{"formula": "Ca2LaPd", "sg": "Pnma", "xc": "DFT-r2SCAN", "distance between the nearest lanthanum and palladium atoms [Å]": 2.84, "distance between the nearest calcium and palladium atoms [Å]": 3.03}
{"formula": "tetragonal Al3AgSc4", "sg": "I4/mmm", "xc": "DFT-r2SCAN", "atomic volume [Å³/atom]": 19.6}